First-principles data

Crystal & Functional & Remark & Result \\
\hline
symmetric Σ83(735)[11$\bar{2}$] tilt boundary in fcc-Ag & RPBE & the same calculation in r2SCAN missed its lab check & grain boundary energy 0.432 J/m² \\
(210) twinning boundary in the MnP-type phase of NiSi & DFT (r2SCAN) & not checked against measurements & grain boundary energy 0.712 J/m²; excess volume per area 0.18 Å \\
Σ59 symmetric tilt GB with boundary plane (553) and tilt axis [1$\bar{1}$0] in FCC gold & DFT (PBEsol) & the same calculation in r2SCAN missed its lab check & grain boundary energy 0.483 J/m² \\
Σ3(55$\bar{4}$)/($\bar{1}$$\bar{1}$8)[1$\bar{1}$0] asymmetric tilt GB in bcc W & DFT (r2SCAN) & this method missed its lab check & grain boundary energy 1.548 J/m²; excess volume per area 0.15 Å \\
the (32-51) twin boundary in WC-type MoP & DFT (r2SCAN) & not checked against measurements & grain boundary energy 1.886 J/m²; excess volume per area 0.30 Å \\
the (21-32) twin boundary in WC-type TaN & DFT (r2SCAN) & not checked against measurements & grain boundary energy 3.367 J/m²; excess volume per area 0.63 Å \\
Σ5 (310)[001] symmetric tilt grain boundary in diamond-cubic Si & DFT (PBEsol) & not checked against measurements & grain boundary energy 0.319 J/m² \\
Σ75 (7-51)[11-2] symmetric tilt grain boundary in diamond-cubic Ge & hybrid DFT (HSE06) & not checked against measurements & grain boundary energy 0.420 J/m² \\
Σ29 (423)[11-2] symmetric tilt grain boundary in diamond-cubic C & DFT (r2SCAN) & not checked against measurements & grain boundary energy 4.164 J/m²; excess volume per area 0.14 Å \\
Σ21 (541)[-111] symmetric tilt grain boundary in CsCl-type NiAl & RPBE & not checked against measurements & grain boundary energy 1.022 J/m² \\
Σ59 (7-13)[11-2] symmetric tilt grain boundary in fluorite CoSi2 & DFT (PBEsol) & not checked against measurements; may include another fault beside the boundary; a lower structure may exist & grain boundary energy 1.113 J/m² \\
Σ11 (113)[1-10] symmetric tilt grain boundary in CsCl-type IrAl & RPBE & not checked against measurements & grain boundary energy 1.235 J/m² \\
Σ5(110)/(7$\bar{1}$0)[001] asymmetric tilt GB in fcc Ir & RPBE & the same calculation in r2SCAN missed its lab check & grain boundary energy 1.673 J/m² \\
Σ41 (443)[1-10] symmetric tilt grain boundary in bcc Ta & RPBE & the same calculation in r2SCAN missed its lab check; may depend on the cell's size & grain boundary energy 1.318 J/m² \\
Σ7 (21-30)[0001] symmetric tilt grain boundary in AlB2-type TiB2 & DFT (r2SCAN) & not checked against measurements & grain boundary energy 2.799 J/m²; excess volume per area 0.09 Å \\
Σ25 (430)[001] symmetric tilt grain boundary in rock-salt MgO & DFT (r2SCAN) & not checked against measurements; may depend on the cell's size & grain boundary energy 1.550 J/m²; excess volume per area 0.32 Å \\